Simulation summary

Task: estimate the r2SCAN+D3(BJ) result for PdTa2S4Se2 (space group C2/m, monoclinic).
Answer: length of lattice vector a 12.15 Å, b 3.302 Å, unit-cell edge length c 9.980 Å, mass density 6.887 g/cm^3, mean nearest-neighbour distance 2.424 Å and ∠(a, c) of the conventional cell 114.7 degrees